First-principles data

r2SCAN + Boltzmann transport predicts that fcc Cu(100) with a single Al adatom per supercell (102 Å² surface cell) (remark: this method missed its lab check) has a 1 − p, with p the Fuchs specularity parameter (0 for specular reflection) of 0.338, a dρ/d(1/t) per surface in the thick-film limit of 3.85 μΩ cm nm, a σ_diff per defect of 33.9 Å² and a defect-induced increase in the resistivity-thickness product, scaled to a defect density of 1 nm⁻² of 3.87 μΩ cm nm.